HSE predicts that the Na interstitial (Na<sub>i</sub>) in Ge<sub>4</sub>Se<sub>3</sub>S (P-1) (ordered phase of the alloy) (remark: this charge state isn't settled) has a distance from the Na atom to its nearest neighbour, S (charge -1) of 2.65 Å.